## Ca2SSe2Zn (space group Cmc21)
TPSS results
calculated bandgap energy: 2.62 eV

## ordered In0.5Ga0.5As (space group Cm), ε_biax = +1.5% in the (001) plane
HISS results
calculated bandgap energy: 0.99 eV
observed: In0.5Ga0.5As (alloy, F-43m): band gap 0.72 eV (polycrystal, 300 K, direct, n = 5e16 to 2.5e18 cm-3, photoconductivity)

## lithium zinc phosphate (space group I-4)
r2SCAN+rVV10 results
calculated bandgap energy: 4.88 eV

## B2NP (space group P-4m2), (110)-plane biaxial strain: +2.4%, cell clamped out of plane
GLLB-SC results
calculated bandgap energy: 1.80 eV

## zinc-blende cadmium sulfide, -0.5% strain applied along the [001] axis
TASK results
calculated bandgap energy: 2.59 eV
observed: unstrained CdS (sphalerite, F-43m): band gap 2.4 eV

## HgLiMgP (space group F-43m)
HSE06 hybrid DFT results
calculated bandgap energy: 0.35 eV

## ordered K0.5Li0.5BeBi (space group P-3m1)
HSE06 hybrid DFT results
calculated bandgap energy: 0.97 eV

## Au5MgSr (space group I-4m2)
HSE06 hybrid DFT results
calculated bandgap energy: 0.00 eV

## ordered In0.75Al0.25P0.25Sb0.75 (space group P3m1)
DFT-LDA results
calculated bandgap energy: 0.00 eV

## Nb5WSn2 (space group P-4m2)
HSE06 hybrid DFT results
calculated bandgap energy: 0.00 eV

## AlB3As4 (space group R3m), at 10 GPa
PBEsol+SOC results
calculated bandgap energy: 0.00 eV

## Ba2SrNa (space group Cmmm), on the lattice of Ba2SrCa
HSE06 hybrid DFT results
calculated bandgap energy: 0.00 eV

## B2Bi5Ga3 (space group I-4m2)
HSE06 hybrid DFT results
calculated bandgap energy: 0.00 eV

## Cs2SeCl4Br2 (space group I4/mmm), +3% biaxial strain in the (001) plane, other dimensions held
HSE06 hybrid DFT results
calculated bandgap energy: 2.98 eV

## K2NaO4P (space group I-4), lattice parameters set to K2NaSbO4 values
GGA-PBEsol results
calculated bandgap energy: 3.32 eV

## W2AlInO8 (space group Cm)
r2SCAN meta-GGA results
calculated bandgap energy: 1.15 eV